Calculated properties

Crystal; Space group; System; Functional; Remark; Result
CuLa2Ni; Amm2; +2.25% shear strain between [100] and [001]; v2-sregTM; -; "density of states N(E) averaged over approximately EF ± 0.2 eV 0.998 states/eV per atom; mean Fermi velocity ⟨vF⟩ 3.002 10⁵ m/s"
layered perovskite Sr2MoO4; I4/mmm; -; r²SCAN; -; density of states N(E) averaged over approximately EF ± 0.2 eV 0.344 states/eV per atom
In4IrPt3Sr2; P-4m2; -; r²SCAN; -; density of states N(E) averaged over approximately EF ± 0.2 eV 0.452 states/eV per atom
CaInSn; P63/mmc; at 1 GPa; GGA-PBEsol; -; density of states N(E) averaged over approximately EF ± 0.2 eV 0.339 states/eV per atom
In5Pd; P4/mmm; -0.75% uniaxial strain along [110]; DFT-LDA; -; "density of states N(E) averaged over approximately EF ± 0.2 eV 0.369 states/eV per atom; E_strained − E_unstrained 0.160 meV/atom; σ_uniaxial (tensile > 0) -0.357 GPa"
Li2PdSr; Cmcm; on the lattice of SrMg2Pd; DFT-LDA; -; density of states N(E) averaged over approximately EF ± 0.2 eV 0.410 states/eV per atom
Sn2GePb; P-6m2; +1.6% biaxial strain in the (10-10) plane; HSE; -; density of states N(E) averaged over approximately EF ± 0.2 eV 0.101 states/eV per atom
Co7Nb2; C2/m; -0.8% biaxial strain in the (100) plane; GGA-PBEsol; -; "density of states N(E) averaged over approximately EF ± 0.2 eV 1.516 states/eV per atom; spin polarization ratio near the Fermi energy -43.08 %; largest single-site spin moment (m_max) 0.893 Bohr magnetons; E_strained − E_unstrained 1.230 meV/atom; avg. in-plane stress (+ = tension) -1.829 GPa"
Al4PtRh3; Im-3m; -; GGA-PBEsol; -; density of states N(E) averaged over approximately EF ± 0.2 eV 0.532 states/eV per atom
L12 Ni3Pt; -; -; MVS; -; "density of states N(E) averaged over approximately EF ± 0.2 eV 1.430 states/eV per atom; mean Fermi velocity ⟨vF⟩ 2.834 10⁵ m/s; spin polarization ratio near the Fermi energy -79.24 %; largest single-site spin moment (m_max) 0.838 Bohr magnetons"
Au2Co2InSb; P-6m2; -; GGA-PBEsol; -; "density of states N(E) averaged over approximately EF ± 0.2 eV 0.822 states/eV per atom; spin polarization ratio near the Fermi energy -38.62 %; largest single-site spin moment (m_max) 0.511 Bohr magnetons"
Ag2CdMg3; P4/mmm; -; DFT-LDA; doubtful: the k-mesh, or the interpolation on it, may be too coarse; density of states N(E) averaged over approximately EF ± 0.2 eV 0.290 states/eV per atom
TaSe2; Fmm2; -; r²SCAN; -; "density of states N(E) averaged over approximately EF ± 0.2 eV 0.769 states/eV per atom; mean Fermi velocity ⟨vF⟩ 2.727 10⁵ m/s"
Al5Ni4Ti; P4/mmm; -; vdW-DF-C09; -; density of states N(E) averaged over approximately EF ± 0.2 eV 0.497 states/eV per atom
H6Rb3Re; Fm-3m; -; r2SCAN+SOC; -; "density of states N(E) averaged over approximately EF ± 0.2 eV 0.317 states/eV per atom; largest single-site spin moment (m_max) 1.815 Bohr magnetons; largest single-atom μ_orb (magnitude) 0.554 Bohr magnetons"
PdSc2Ti; P4/mmm; on the lattice of Sc2ZrPd; MS2; doubtful; "density of states N(E) averaged over approximately EF ± 0.2 eV 1.365 states/eV per atom; mean Fermi velocity ⟨vF⟩ 2.315 10⁵ m/s"